| Crystal | Symmetry | Functional | Remark | Calculated energy band gap [eV] | lab value |
|---|---|---|---|---|---|
| NdThTaSiO8 | C2 | hybrid DFT (HSE06) | 4f levels left out | 5.59 | - |
| half-Heusler LiZnAs | F-43m | r²SCAN+rVV10 | - | 1.25 | band gap 1.5 eV (direct) |
| Mg3AsN | R-3c, #167 | hybrid DFT (HSE06) | - | 2.28 | - |
| ordered CaMg0.2Cd0.8O2 | C2/m, #12 | hybrid DFT (HSE06) | - | 3.75 | - |
| CdMg2TeSe2 | Imm2, #44 | r²SCAN+rVV10 | - | 1.99 | - |
| Tc3ReTl2O16 | I-4, #82 | hybrid DFT (HSE06) | - | 1.00 | - |
| Mg2YGd2Si3O11N | I-4, #82 | hybrid DFT (HSE06) | - | 3.68 | - |
| beta-TiAl2O5 | - | hybrid DFT (HSE06) | - | 4.75 | - |
| Ba3GeO5 | I4/mcm | hybrid DFT (HSE06) | - | 4.58 | - |
| AlPdSi | F-43m, #216 | DFT (r2SCAN) | - | 0.00 | - |
| Fe11Ti(PO4)8 | P1 | r²SCAN+U | - | 1.10 | - |
| tetragonal zircon BiVO4 | I41/amd | r²SCAN+U | - | 2.91 | - |
| InLi5Te3 | Cmcm, #63 | hybrid DFT (HSE06) | - | 0.58 | - |
| MoLi47O24 | Pm, #6 | hybrid DFT (HSE06) | - | 2.67 | - |
| MgSiTe3 | P-1, #2 | DFT (PBEsol) | - | 0.00 | - |
| YZr2O5Cl | P21/c | DFT (r2SCAN) | - | 4.29 | - |